DFT results

PBEsol + Landauer transport predicts that the Σ59 (553)[1-10] symmetric tilt grain boundary in fcc Rh (remark: the same calculation in r2SCAN missed its lab check) has a RA product of 0.385 fΩ m², a mean reflection coefficient for electrons of 46.2 % and a Landauer conductance divided by cross-sectional area of 1.199 ×10¹⁵ S/m².
G₀W₀@r2SCAN + r2SCAN relaxation energies predicts that Au in an interstitial position (Au_{i}) in wurtzite AlN [P63mc] (remark: a lower state may be missing; spin-orbit coupling matters here, and is left out; less sure for a partly filled d or f shell; an unsure finite-size correction; the host's gap may be too narrow; not converged with the cell's size; not checked against measurements) has a charge-state transition level (+2/+1) referenced to the VBM of 0.25 eV.
LAK with a full core hole on r2SCAN geometries predicts that an O atom (neighbours Ga at 1.86 Å (which has 4 O), Zn at 1.96 Å (4 O), In at 2.15 Å (5 O), Zn at 2.29 Å (4 O); 2.83 Å from the defect) at an O vacancy (charge +2; the missing O was bonded to 1 In, 1 Ga and 2 Zn; nearest metals In at 2.2 Å, Zn at 2.6 Å, Zn at 2.8 Å, Ga at 2.9 Å and Zn at 3.0 Å) in amorphous oxide with a metal composition of In:Ga:Zn = 5:1:6 (remark: such values missed their lab check; a learned potential made the glass; the structure isn't a minimum in HSE06) has an O K-edge XANES onset shift (same atom, with defect minus without) of -0.83 eV and an E_centroid(with defect) − E_centroid(without defect) for the same atom's O K-edge absorption of 0.03 eV.
r2SCAN gives the (110) surface of GaAs (gallium arsenide) [F-43m] (18.0 Å slab model cleaved across an interlayer gap of 2.00 Å, relaxed with (1×1) periodicity, each face ending in Ga and As, Ga atom 2.15 Å deeper than the atom nearest the vacuum) a z − z_bulk (z along the outward surface normal) of 0.08 Å, a lateral atomic relaxation from the bulk-truncated position of 0.03 Å, a Bader effective charge Q of 0.72 e and a shortest gallium-arsenic distance of 2.463 Å.
PBE0-D3(BJ)//ωB97X-D3(BJ) predicts that the exchange reaction IrF6(g) + Al(CH3)2Cl(g) → IrClF5(g) + Al(CH3)2F(g) (remark: not checked against measurements; the saddle lies below the separated products; strong spin-orbit coupling is left out) has a quartet-path enthalpy barrier at 298 K measured from the separated reactants of -62.3 kJ/mol.
r2SCAN+rVV10 gives iridium (111) surface, bare before adsorption, with 5.2 × 10¹⁴ I atoms/cm² adsorbed (0.76 nm² surface cell) (remark: from a provisional projection) an initial-state average ICOHP of the back bonds to Ir left unbroken, for surface Ir that gains 1 added I neighbours of -1.53 eV and a final-state average ICOHP of the unbroken back bonds to Ir of surface Ir atoms having 1 added I neighbours of -1.49 eV.
PBEsol on rescaled r2SCAN geometries predicts that a free-standing 0.51 nm thick (10-10) film of WC [P-6m2] (4 atomic layers, unlike faces with the top one C-terminated, 300 K, current along [0001]) (remark: not checked against measurements; functionals differ widely on its moments) has a Sharvin conductance per width GSh/W at a Fermi-level offset of -0.2 eV of 8.16 G₀/nm, a Sharvin conductance per width GSh/W at a Fermi-level offset of -0.1 eV of 8.20 G₀/nm, a Sharvin conductance per width GSh/W at a Fermi-level offset of +0.1 eV of 7.75 G₀/nm and a Sharvin conductance per width GSh/W at a Fermi-level offset of +0.2 eV of 7.12 G₀/nm.
LDA gives a bilayer of H-WSTe (S-W-Te from the bottom) on WSe2 in AbA BcB stacking (sites lettered from the bottom, anions in capitals, strained to a common lattice) (remark: not checked against measurements) an energy of the valence band top measured from the vacuum level above of -3.805 eV and a conduction band minimum relative to the top vacuum level of -3.301 eV.
ωB97M-V/SMD//B3LYP-D4 with 12 explicit outer waters and a learned potential's vibrations predicts that the aqueous conversion of [In(H2NSO3)(H2O)5]²⁺ (octahedral, singlet, ligand bound by 1 amide N) to [In(H2NSO3)(H2O)6]²⁺ (pentagonal bipyramidal, singlet, ligand bound by 1 amide N) (balanced by liquid water; ligand, in any protonation state: sulfamate) (remark: not checked against measurements; unsure by about 10 kJ/mol) has a standard Gibbs energy change (ΔG°, 25 °C) of 8.0 kJ/mol.
r2SCAN+rVV10 predicts that the reaction Hacac → acac* + H* (by O-H scission; Hacac = acetylacetone (enol)) on wz-CoO(0001) with 5.7 bridging OH nm⁻², as a model of the native oxide on cobalt (1.40 nm² supercell) has a H-O distance of the bond formed in the reaction, in the product geometry of 0.97 Å and an O-Co distance of the bond formed in the reaction, in the product geometry of 2.02 Å.
RPBE on r2SCAN geometries predicts that Ag substituting for Al (Ag_{Al}) in Al-Sc compound Al3Sc [Pm-3m] (chemical potentials bounded by the elemental phases or spontaneous vacancy formation, competing compounds not considered) (remark: not checked against measurements) has a solution energy of Ag under Al-rich conditions, relative to bulk Ag of 0.09 eV and a solution energy of Ag under Sc-rich conditions, relative to bulk Ag of -0.49 eV.
rev-vdW-DF2 gives the reaction AlHF2* → AlHF* + F* on Al-terminated Al3Ti(110) an Al-F bond length in the transition state (breaking bond) of 3.08 Å, a magnitude of the imaginary vibrational wavenumber at the saddle point, slab kept rigid of 124 cm⁻¹, a net Bader charge on the adsorbate in the activated complex of -1.48 e and a ZPE correction to Ea,fwd of -0.03 eV.
r2SCAN+rVV10 predicts that the reaction O-H* + Mo(C6H6)2 → O-Mo(C6H6)(C6H6·H)* on a-HfO2 (6.7 OH/nm²) (1.19 nm² supercell) (remark: this method missed its lab check on barriers; a lower path may exist; one patch of a glass that a learned potential made) has an activation barrier relative to the adsorbed state of 1.64 eV.
r2SCAN predicts that an O atom (bonded to 2 In and 1 Ga; 3.21 Å from the defect) at an O vacancy holding one H (charge +1; as H on metal; the missing O was bonded to 1 In, 2 Ga and 1 Zn; nearest metals Ga at 1.8 Å, In at 2.0 Å, Ga at 2.5 Å, Zn at 2.6 Å and Ga at 3.7 Å) in amorphous oxide with a metal composition of In:Ga:Zn = 1:2:1 (remark: such values missed their lab check; a learned potential made the glass) has an oxygen-17 quadrupolar coupling C_Q of 4.30 MHz and an EFG asymmetry parameter η of 0.58.
HSE06 on r2SCAN geometries gives the intrinsic SF on (111) in BN [F-43m] (biaxially compressed by 2% in the plane) a −eΔφ across the fault, going toward the cation face (φ = electrostatic potential) of 0.061 eV.
rev-vdW-DF2 predicts that Al/Ru-terminated RuAl(110) with an adlayer of C atoms (surface cell area 1.01 nm²) has a Φ(θ = 1.0 nm⁻²) of 5.09 eV, a mean Bader charge per adsorbate at 1.0 per nm² of -0.84 e, a Φ(θ = 3.9 nm⁻²) of 5.45 eV, a mean Bader charge per adsorbate at 3.9 per nm² of -0.88 e, a Φ(θ = 4.9 nm⁻²) of 5.48 eV and a mean Bader charge per adsorbate at 4.9 per nm² of -0.85 e.
HSE06 (partly with r2SCAN force constants) + T-matrix and Boltzmann transport gives interstitial Cu in bixbyite In2O3 [Ia-3] (charge +1, no free-carrier scattering) (remark: the same calculation in r2SCAN missed its lab check on dopants that give free carriers; the defect's scattering is probably a little low; rough, as it's largely extrapolated to long waves) a lattice thermal conductivity at room temperature for a defect concentration of 1 × 10²¹ cm⁻³ of 3.74 W m-1 K-1.
transition-state theory on rev-vdW-DF2//r2SCAN+rVV10 gives the etch step CHF3(g) → CHF2 (on 1 S) + F (on 2 Mo) (CHF3 breaking its C-F bond) on monolayer MoS2, with one top S in 16 missing (1.40 nm² surface cell) (remark: not checked against measurements; its electronic state is in doubt) a lg(r/s⁻¹) per free surface site at 25 °C, starting from the gas at a pressure of 1 Torr of -19.0, a lg(r/s⁻¹) per free surface site at 250 °C, starting from the gas at a pressure of 1 Torr of -9.7, a lg(r/s⁻¹) per free surface site at 600 °C, starting from the gas at a pressure of 1 Torr of -4.5, a log10 of the unimolecular rate constant in s⁻¹ at 25 °C, adsorbed state to transition state of -11.7 and a log10 of the unimolecular rate constant in s⁻¹ at 250 °C, adsorbed state to transition state of -1.4.
PBE0-D3(BJ) gives the gas-phase reaction NbCl5(NCMe) → NbCl5 + MeCN (NCMe: acetonitrile) (remark: not checked against measurements) a bond strength as the dissociation enthalpy at T = 298 K of 68.7 kJ/mol and an entropy of reaction at 298 K and 1 bar of 130 J/(mol K).
PBEsol + a Boltzmann size-effect model predicts that AlB2 (aluminum boride) [P6/mmm] (grain-boundary-free, perfectly rough surfaces (p = 0), orientationally averaged) (remark: not checked against measurements; its bulk resistivity comes from a calculation that missed its lab check) has a film resistivity ρ at t = 5 nm, T = 295 K of 11.8 μΩ-cm, a film resistivity ρ at t = 10 nm, T = 295 K of 8.04 μΩ-cm, a film resistivity ρ at t = 20 nm, T = 295 K of 5.87 μΩ-cm and a film resistivity ρ at t = 50 nm, T = 295 K of 4.44 μΩ-cm.
PBEsol ΔSCF on r2SCAN+rVV10 geometries gives a surface In atom (bonded to 4 O, and to N of the adsorbate; 1.1 Å below the adsorbate-free surface's top heavy atom) beside intact adsorbed Zr(NMe2)4 on bare amorphous InGaZnO4 (coverage 0.86 per nm²) (remark: its lab check passed, but had no case like this; one small patch, and a learned potential made the glass; partly dissociated, with a bond stretched by over 18%; its calibration, in a metal, may not carry over) an In 3d5/2 core-electron binding energy (CEBE) from the adsorbate-free substrate's vacuum level on a scale anchored to one measured line of 450.01 eV.
optB88-vdW//rev-vdW-DF2 predicts that W(OH)* dissociation to W* + OH* over the Si-terminated tetragonal WSi2(112) slab (remark: the same calculation in rev-vdW-DF2 missed its lab check) has an activation energy from the adsorbed reactant of 1.73 eV.
HISS gives a near-interface Si dangling bond with two Si and one Ge back-bonds in the HfO2/SiO2/Si-strained Si0.75Ge0.25(001) stack (0.4 Å into the Si0.75Ge0.25 from interface 1, the upper (001) face of Si0.75Ge0.25 against SiO2, total charge 0, reaction: Si• + H2O → Si-OH + H) (remark: one path at one site in one model; the released atom ends up bonded, not free; the start differs between HSE06 and r2SCAN; not checked against measurements) an EIS − E(DB⁰) − E(H2O, gas) of -0.10 eV.
HSE06 on r2SCAN+rVV10 geometries predicts that polar o-ZrO2 with 6.25% of the cations replaced by Dy and 1.56% of the O sites left vacant as compensation (cell and ions relaxed to zero stress, single Zr30Dy2O63 SQS cell) (remark: not checked against measurements; 4f levels left out) has a calculated band gap (counting any defect levels) of 4.82 eV.
transition-state theory on rev-vdW-DF2//r2SCAN+rVV10 predicts that the reaction O-H* + WCl5 → O-WCl4* + HCl at a full inhibitor layer of (dimethylamino)trimethylsilane (bound by SiMe3(NMe2) + H* → SiC3H9* + C2H7N; 2.8 per nm²), less one molecule per cell, on a-SiO2 (4.1 OH/nm²) (at a gas pressure of 10 Pa, in a 1.45 nm² simulation cell) (remark: not checked against measurements; from a constrained structure, not a true saddle; one patch of a glass that a learned potential made; the slab has a lower form; with estimated vibrations) has an Arrhenius Ea of the reaction from the adsorbed state at 400 °C of 0.75 eV, a log10 of the rate constant from the adsorbed state in s⁻¹ at 400 °C of 7.6, a log10 kr (reverse reaction, kr in s⁻¹) at 400 °C of 10.2 and a decadic logarithm of the reaction probability per incident molecule at 400 °C of -5.3.
r2SCAN+rVV10 on rescaled rev-vdW-DF2 geometries gives a single tungsten atom substituted into the ruthenium lattice 4.2 Å beneath the (0001) face (remark: the same calculation in rev-vdW-DF2 missed its lab check on pure metals) an E_f(W_Ru) with respect to solid W and Ru of -0.15 eV.
r2SCAN gives a Ga atom (bonded to 5 O; 3.27 Å from the defect) at interstitial H (charge -1; as a hydroxyl; nearest metals In at 2.4 Å, In at 2.5 Å, In at 2.6 Å, Ga at 2.8 Å and In at 3.1 Å) in amorphous indium gallium oxide with an atomic In:Ga ratio of 2:1 (remark: not checked against measurements; a learned potential made the glass; the structure isn't a minimum in HSE06; it may ionize in a larger cell; metals trap two of the electrons, and in HSE06 such forms are almost never as stable as charge +1; without the cell's charged background, about 0.2 eV higher per unit of positive charge; with the core hole its sign may differ) a Ga 1s BE shift (initial state only) vs. mean Ga BE of the defect-free film of -0.29 eV and an initial-state Ga 1s core-level binding energy shift relative to the same atom in the defect-free structure of -0.12 eV.
RPBE//r2SCAN+rVV10 predicts that the reaction Si-H* + InMe3 → Si-InMe2* + CH4 (ligand exchange on a hydrogen-ended surface) on Si(111) with all top-layer Si atoms singly H-terminated (1.15 nm² supercell) (remark: not checked against measurements) has an activation energy Ea measured from the adsorbed state of 1.34 eV, a barrier height measured from the separated reactants of 1.52 eV, an Ea,rev (from adsorbed products) of 2.21 eV and an overall activation energy (maximum energy increase from any state to any later state, including desorption) of 1.52 eV.
HSE06 + Boltzmann transport with a constant mean free path predicts that half-Heusler PdMgSb (r2SCAN-optimized geometry) (remark: the same calculation in r2SCAN missed its lab check) has an apparent charge-carrier density from the modulus of the mean Hall constant at 295 K of 2.66 ×10²² cm⁻³ and a Hall-effect mobility at 295 K per nm of carrier mean free path of 2.06 cm²/Vs.
rev-vdW-DF2 predicts that CH3CH(CH3)NC(CH3)NC(CH2)CH2 on the (111) surface of copper has a shortest C-Cu distance (adsorbate C, surface Cu) of 2.10 Å, a shortest N-Cu distance (adsorbate N, surface Cu) of 2.04 Å, a longest C-C bond length in the adsorbate of 1.53 Å and a longest carbon-nitrogen bond length in the adsorbate of 1.47 Å.
scalar-relativistic CCSD(T) gives a pair of neutral Li atoms in vacuum (most stable electronic state found within the spin-unrestricted approach) (remark: less sure, as one determinant describes the pair poorly; unlike r2SCAN's) a 2M_S at R = 1.3 Å of 0.00.
optB88-vdW//rev-vdW-DF2 gives the reaction NiCp2(g) + 1/2 Si2H6(g) → NiSi(s) + 2 CpH(g) + 1/2 H2(g) (remark: this method missed its lab check, putting depositions too far uphill) a ZPE-uncorrected reaction energy (electronic energies only) of -2.02 eV, a free energy change of the reaction at 200 °C, 1 bar of each gas of -2.49 eV, a free energy change of the reaction at 300 °C, 1 bar of each gas of -2.61 eV and a free energy change of the reaction at 400 °C, 1 bar of each gas of -2.72 eV.